Computed values

Task: estimate the PBEsol on rescaled r²SCAN geometries (VASP) result for bismuth on a gold site at a coherent twin boundary (CTB) on (111) in Au (Fm-3m) (remark: not checked against measurements).
Answer: E_seg at the site nearest the fault plane, negative for binding -0.088 eV

Q: What does rev-vdW-DF2 on r²SCAN+rVV10 geometries give for one CO molecule in a-SiOC (9 at.% C, H-free, Si42C10O64 supercell) (diffusion bottleneck of a single cell, in an Si7O7 ring, centered 2.31 Å from the closest atom of the guest-free glass, closest contact d(C–O) = 2.52 Å) (remark: not checked against measurements; the glass is a bond-switching model; for the intact gas, which may also react with the glass)?
A: The activation energy for permeation, from the gas phase to the top of the easiest path through the glass is 0.78 eV and the migration energy Em (deepest site to the peak of the lowest-barrier path across the glass) is 1.11 eV.

Task: estimate the PBEsol on r²SCAN geometries result for vacancy-assisted Ni migration in Si2Ta (P6222) (on the Ta sublattice, in a pair with one Ta vacancy) (remark: not checked against measurements; an upper bound; activation energies built on it missed their lab check).
Answer: energy barrier for migration parallel to [001] 5.17 eV, upper limit on the migration energy for diffusion in all three dimensions 5.40 eV and peak energy of the highest impurity–vacancy exchange step, measured from the most strongly bound impurity–vacancy pair 3.37 eV

Task: estimate the HSE06 ΔSCF on r²SCAN+rVV10 geometries result for a B atom (bonded to 3 O of the surface) of the adsorbed product of the step O-H* + (O)2BCl* → (O)3B* + HCl (earlier: BCl3 binds at O-H and loses Cl as HCl, then the grafted group loses Cl as HCl to another O-H) on amorphous SiO2 with 4.1 OH groups/nm² (surface coverage 0.69 nm⁻²) (remark: not checked against measurements; one small patch, and a learned potential made the glass; the surface is metastable, as it has a lower form; the product may have lower forms).
Answer: B 1s XPS peak shift in binding energy, referenced to B with 3 bonded Cl neighbours in BCl3 vapour -0.99 eV